Computed values

transition-state theory on r2SCAN+rVV10 run on clean (0001) facet of Ru, tetrakis(dimethylamido)hafnium adsorbed on a full inhibitor layer of benzaldehyde (bound by benzaldehyde → C7H5O* + ½ H2; 2.5 per nm²), less one molecule per cell,, in-plane cell area 1.57 nm², pressure of the gas 10 Pa (remark: not checked against measurements; the inhibitors move aside, over an unknown barrier; with estimated vibrations) finished: common logarithm of the fraction of sites occupied by the intact molecule at equilibrium at 250 °C, disregarding reactions = -9.7
transition-state theory on r2SCAN+rVV10 run on clean (110) facet of Mo, Mo(CO)6 adsorbed on a full inhibitor layer of aniline (bound by aniline → C6H6N* + ½ H2; 2.6 per nm²), in-plane cell area 1.54 nm², pressure of the gas 10 Pa (remark: not checked against measurements; with estimated vibrations) finished: common logarithm of the fraction of sites occupied by the intact molecule at equilibrium at 250 °C, disregarding reactions = -8.3
transition-state theory on rev-vdW-DF2//r2SCAN+rVV10 run on clean (110) facet of W, tricarbonyl(trimethylenemethane)ruthenium adsorbed on a full inhibitor layer of ethanol (bound by EtOH → C2H5O* + ½ H2; 6.7 per nm²), in-plane cell area 1.48 nm², pressure of the gas 10 Pa (remark: not checked against measurements; with estimated vibrations) finished: common logarithm of the fraction of sites occupied by the intact molecule at equilibrium at 250 °C, disregarding reactions = -11.2
transition-state theory on r2SCAN+rVV10 run on methylated a-SiO2 representing SiOCH, with surface densities of 2.8 nm⁻² for Si-CH3 and 1.4 nm⁻² for OH, dicarbonyl(cyclopentadienyl)cobalt adsorbed on a full inhibitor layer of bis(dimethylamino)dimethylsilane (bound by SiMe2(NMe2)2 + H* → SiC4H12N* + C2H7N; 0.7 per nm²), in-plane cell area 1.45 nm², pressure of the gas 10 Pa (remark: not checked against measurements; one patch of a glass that a learned potential made; the slab may have a lower form; with estimated vibrations) finished: common logarithm of the fraction of sites occupied by the intact molecule at equilibrium at 250 °C, disregarding reactions = -8.6
transition-state theory on rev-vdW-DF2//r2SCAN+rVV10 run on bare Cu(111), (cyclopentadienyl)tris(dimethylamido)hafnium adsorbed on a full inhibitor layer of pivalic acid (bound by tBuCOOH → C5H9O2* + ½ H2; 3.4 per nm²), less one molecule per cell,, 1.48 nm² cell, gas at 10 Pa (remark: not checked against measurements; the inhibitors move aside, over an unknown barrier; with estimated vibrations) finished: common logarithm of the fraction of sites occupied by the intact molecule at equilibrium at 250 °C, disregarding reactions = -7.2
transition-state theory on HSE06-D3(BJ)//r2SCAN+rVV10 run on amorphous Al2O3 film surface with an areal OH density of 7.2/nm², tricarbonyl(trimethylenemethane)ruthenium adsorbed on a full inhibitor layer of (dimethylamino)trimethylsilane (bound by SiMe3(NMe2) + H* → SiC3H9* + C2H7N; 2.7 per nm²), less one molecule per cell,, in-plane cell area 1.11 nm², pressure of the gas 10 Pa (remark: not checked against measurements; one patch of a glass that a learned potential made; the slab has a lower form; with estimated vibrations) finished: common logarithm of the fraction of sites occupied by the intact molecule at equilibrium at 250 °C, disregarding reactions = -6.6
transition-state theory on optB88-vdW//r2SCAN+rVV10 run on bare Pt(111), MoOF4 adsorbed, 1.07 nm² cell, gas at 10 Pa (remark: not checked against measurements; its electronic state is in doubt) finished: common logarithm of the fraction of sites occupied by the intact molecule at equilibrium at 250 °C, disregarding reactions = -7.6
transition-state theory on r2SCAN+rVV10 run on amorphous Si3N4 surface with 4.3 NH2 nm⁻² and 4.3 NH nm⁻², dicarbonyl(methylcyclopentadienyl)(nitrosyl)molybdenum adsorbed, in-plane cell area 1.16 nm², pressure of the gas 10 Pa (remark: not checked against measurements; one patch of a glass that a learned potential made; the slab has a lower form) finished: common logarithm of the fraction of sites occupied by the intact molecule at equilibrium at 250 °C, disregarding reactions = -6.6
transition-state theory on rev-vdW-DF2//r2SCAN+rVV10 run on pristine TiN(100), bis(ethylbenzene)molybdenum adsorbed on a full inhibitor layer of aniline (bound by aniline → C6H6N* + ½ H2; 4.5 per nm²), in-plane cell area 1.78 nm², pressure of the gas 10 Pa (remark: not checked against measurements; a structure isn't fully relaxed; with estimated vibrations) finished: common logarithm of the fraction of sites occupied by the intact molecule at equilibrium at 250 °C, disregarding reactions = -9.3
transition-state theory on HSE06-D3(BJ)//r2SCAN+rVV10 run on amorphous HfO2 film surface with an areal OH density of 6.7/nm², (cyclopentadienyl)tris(dimethylamido)hafnium adsorbed on a full inhibitor layer of pyrrole (bound by pyrrole + OH* → C4H4N* + H2O; 3.3 per nm²), in-plane cell area 1.19 nm², pressure of the gas 10 Pa (remark: not checked against measurements; one patch of a glass that a learned potential made; with estimated vibrations) finished: common logarithm of the fraction of sites occupied by the intact molecule at equilibrium at 250 °C, disregarding reactions = -5.4
transition-state theory on optB88-vdW//r2SCAN+rVV10 run on disordered RuO2 layer on Ru(0001), with 3.8 OH per nm² (a model of ruthenium's native oxide), tricarbonyl(trimethylenemethane)ruthenium adsorbed on a full inhibitor layer of aniline (bound by aniline + OH* → C6H6N* + H2O; 3.8 per nm²), 1.57 nm² cell, gas at 10 Pa (remark: not checked against measurements; its electronic state is in doubt; one patch of a glass that a learned potential made; with estimated vibrations) finished: common logarithm of the fraction of sites occupied by the intact molecule at equilibrium at 250 °C, disregarding reactions = -8.2
transition-state theory on HSE06-D3(BJ)//r2SCAN+rVV10 run on hydroxylated m-ZrO2(-111) with 4.5 × 10¹⁴ bridging OH/cm², bis(dimethylamino)dimethylsilane adsorbed, in-plane cell area 1.33 nm², pressure of the gas 10 Pa (remark: not checked against measurements; includes a rearrangement of the surface) finished: common logarithm of the fraction of sites occupied by the intact molecule at equilibrium at 250 °C, disregarding reactions = -1.2
transition-state theory on optB88-vdW//r2SCAN+rVV10 run on unpassivated, adsorbate-free p(2x2) Si(100) with asymmetric surface dimers, PH3 adsorbed, in-plane cell area 1.18 nm², pressure of the gas 10 Pa (remark: not checked against measurements) finished: common logarithm of the fraction of sites occupied by the intact molecule at equilibrium at 250 °C, disregarding reactions = -1.2
transition-state theory on HSE06-D3(BJ)//r2SCAN+rVV10 run on Cu2O(100) with 5.6 bridging OH per nm² (a model of copper's native oxide), H2 adsorbed, 1.43 nm² cell, gas at 10 Pa (remark: not checked against measurements) finished: common logarithm of the fraction of sites occupied by the intact molecule at equilibrium at 250 °C, disregarding reactions = -6.9